crystal & space group & case & functional & remark & substitution energy E$_{sub}$ [eV] \\
\hline
triclinic ordered Ga$_{0.75}$Al$_{0.25}$As$_{0.5}$Sb$_{0.5}$ & P1 & Sn replacing Ga (site 2 of 3), 1 in 12 & DFT (r2SCAN) & - & 1.26 \\
CdHg3Se4 & Pmn21 & P substituting for Se (site 1 of 3), 1 in 16 & rSCAN & doubtful: it includes the strain energy of another functional's geometry & 1.59 \\
C40 CrSi2 & P6222 & S substituting for Si, 1 in 18 & BEEF-vdW & - & 2.55 \\
monoclinic Ir$_{3}$PtGe$_{4}$ & Pm & Cu replacing Ir (site 1 of 3), 1 in 12 & MACE-MPA-0 (machine-learned potential) & - & 0.59 \\
Fe11Co2Pt2Ni & Pmm2 & Ga substituting for Fe (site 5 of 7), 1 in 22 & PET-OMat-S (machine-learned potential) & - & -0.67 \\
monoclinic La$_{2}$Ni$_{3}$Ga$_{2}$ & P2$_{1}$/m & In replacing Ga, 1 in 8 & MACE-MPA-0 (machine-learned potential) & - & 0.62 \\
tetragonal CaRhN & P4/mmm & C replacing N, 1 in 8 & DFT (r2SCAN) & - & 1.65 \\
rock-salt SnSe & Fm$\bar{3}$m & Cu replacing Sn, 1 in 16 & SevenNet-l3i5 (machine-learned potential) & - & 0.50 \\
In6AlAs6Sb & Cm & Sn substituting for As (site 2 of 6), 1 in 18 & BEEF-vdW & - & 1.28 \\
double perovskite Sr$_{2}$AlTaO$_{6}$ & Fm$\bar{3}$m & In replacing Al, 1 in 4 & DFT (r2SCAN) & doubtful: two programs disagree under PBEsol & 5.07 \\
SnGe5 & P21/m & Ga substituting for Sn, 1 in 8 & DFT (PBEsol) & - & -0.12 \\
SiO2 & P6322 & Se substituting for Si, 1 in 12 & hybrid DFT (HSE06) & doubtful: it includes the strain energy of another functional's geometry & 9.43 \\
L12 Fe$_{3}$Ga & - & Ni replacing Ga, 1 in 8 & MACE-MPA-0 (machine-learned potential) & - & 0.64 \\
orthorhombic ZrPd$_{3}$Ge$_{2}$ & Pmc2$_{1}$ & Na replacing Zr, 1 in 4 & SevenNet-0 (machine-learned potential) & - & 1.56 \\
tetragonal CaCo$_{2}$BP & I4mm & Pd replacing Co, 1 in 10 & optPBE-vdW & doubtful: it includes the strain energy of another functional's geometry & 0.71 \\
tI32-BaGe$_{3}$ & - & Ca replacing Ba (12-fold site), 1 in 8 & DFT (r2SCAN) & doubtful & 0.49 \\